Simulation summary

According to DFT-HSE06, KNaSmTaO5 (space group P4/nmm) has a magnetic moment of 0.56 μ_B/atom.
At the MACE-MPA-0 (machine-learned potential) level, the (110) surface of Pt5Pd3 (space group P4/mmm) (9.8 Å film) shows a surface energy of 1.95 J/m^2.
According to r2SCAN+D3(BJ)-ATM, a neutral Ba-on-Ca antisite (BaCa) in BaCa2Br6 (space group No. 162) (27-site supercell, all Δμ = 0 relative to the elemental phases) has an energy of formation of -0.12 eV.
At the GFN1-xTB (tight binding) level, ordered Al0.2In0.2Ga0.6P (space group No. 8) shows a mixing energy relative to In2Ga3P5 and Al2Ga3P5 in the Imm2 structure of -45.67 meV/atom.
According to r2SCAN+SOC, an Ag substitutional on Pd (AgPd) in Sc3Pd2Al3Si (space group No. 157) (1/12 substitution) (remark: doubtful: it includes the strain energy of another functional's geometry) has an energy of substitution of 1.56 eV.
According to DFT-r2SCAN, a TiNbMnRu(1 1 0) slab (space group No. 99) (6.4 Å thick film) (remark: doubtful) has a DOS near EF (about ±0.2 eV) of 0.734 states/eV per atom, a spin polarisation near the Fermi level of -27.39 % and a maximum local spin moment of 3.387 Bohr magnetons.
According to DFT-PBEsol, the (110) surface of Ir2ZnAl (space group Fm-3m) (12.7 Å film) has an E_vac − EF of 5.13 eV.
According to r2SCAN+D3(BJ), a Sb substitutional on As (SbAs) in Pa3As4 (space group No. 220) (1/16 substitution) has an energy of substitution of 1.27 eV.